With r2SCAN meta-GGA, we obtain for Pt<sub>4</sub>Rh<sub>3</sub>Ru [No. 12] a states at Fermi level with spin-orbit coupling of 1.37 per eV per atom and a cohesive energy with spin-orbit coupling of 5.30 eV/atom.
Calculations on InIr<sub>4</sub>Y<sub>2</sub>Si<sub>3</sub> [No. 115] with r2SCAN meta-GGA yield a unscreened plasma energy of free electrons of 3.96 eV, a least unscreened plasma energy over polarisations of 3.19 eV, a lowest plasmon of 18.66 eV, a sunlight absorbed by an opaque piece of 45 %, a daylight through a 10 nm film of 27 % and a width of hyperbolic range of 0.00 eV.
With r2SCAN shifted to the HSE06 gap, we obtain for Cu<sub>3</sub>O<sub>2</sub>H<sub>2</sub>F<sub>4</sub> [No. 14] a refractive index at long wavelengths of 1.65, an electronic permittivity of 2.73, a refractive index at 589 nm of 1.68, a birefringence at long wavelengths of 0.067, a birefringence at 589 nm of 0.075 and a Abbe number of 34.
With HSE06 hybrid DFT, we obtain for NaAg3TiS4 [P-43m] a computed least direct gap of 2.90 eV and a computed band gap with spin-orbit coupling of 2.43 eV.
Calculations on AlZnGd<sub>3</sub>S<sub>7</sub> [No. 173] with r2SCAN meta-GGA yield a formation energy of -1.9 eV per atom.
Calculations on Rh<sub>9</sub>FeTa<sub>2</sub> [No. 123] with r2SCAN meta-GGA yield a mean Bader basin volume (Ta) of 12.0 Å³, a mean Bader basin volume (Fe) of 10.2 Å³ and a mean Bader basin volume (Rh) of 15.1 Å³.
With r2SCAN meta-GGA, we obtain for Ag5Al3 [P-1] a unscreened plasma energy of free electrons of 6.93 eV, a least unscreened plasma energy over polarisations of 6.31 eV, a lowest plasmon of 9.81 eV, a plasmonic quality −ε1/ε2 at 633 nm of 0.75, a sunlight absorbed by an opaque piece of 25 % and a daylight through a 10 nm film of 19 %.
With r2SCAN meta-GGA, we obtain for MgNi4Ga8 [I4/mmm] a mean Bader charge (Mg) of 1.64 e, a mean Bader charge (Ni) of -0.44 e and a mean Bader charge (Ga) of 0.01 e.
With r2SCAN meta-GGA, we obtain for ZnPdRhHf [No. 119] a resistivity times mean free path along worst axis of 43.0 ×10⁻¹⁶ Ω m².
Calculations on Cs<sub>2</sub>NaC<sub>2</sub>O<sub>6</sub> [No. 166] with r2SCAN meta-GGA yield a density of 3.76 g/cm³.
With r2SCAN meta-GGA, we obtain for AlGa<sub>3</sub>Ni<sub>4</sub> [No. 146] an interband ε2 (0.5 eV) of 38, an interband ε2 (0.75 eV) of 50, an interband ε2 (1 eV) of 36, an interband ε2 (1.25 eV) of 32, an interband ε2 (1.5 eV) of 27 and an interband ε2 (2 eV) of 24.
With r2SCAN+rVV10, we obtain for BiSn<sub>2</sub>La<sub>6</sub>Te<sub>3</sub> [No. 12] a states at the Fermi level per eV per atom of its element (La 5d) of 0.35, a states at the Fermi level per eV per atom of its element (La 4f) of 0.050, a states at the Fermi level per eV per atom of its element (Sn 5s) of 0.001, a states at the Fermi level per eV per atom of its element (Sn 5p) of 0.12, a states at the Fermi level per eV per atom of its element (Bi 6s) of 0.001 and a states at the Fermi level per eV per atom of its element (Bi 6p) of 0.062.
With r2SCAN meta-GGA, we obtain for Y<sub>2</sub>CaSe<sub>3</sub> [No. 164] a wavelength (dip in reflectance) of 430 nm and a reflectance (dip in reflectance) of 6 %.
Calculations on ZnHf<sub>5</sub> [No. 123] with r2SCAN meta-GGA yield a mean Bader basin volume (Hf) of 21.2 Å³ and a mean Bader basin volume (Zn) of 20.0 Å³.
With r2SCAN meta-GGA, we obtain for ZrNbAl2 [Pnma] a permittivity at 633 nm (ε1) of 2.0 and a permittivity at 633 nm (ε2) of 21.
With r2SCAN+U, we obtain for PaFe<sub>2</sub>LaO<sub>8</sub> [No. 119] a formation energy of -2.6 eV per atom.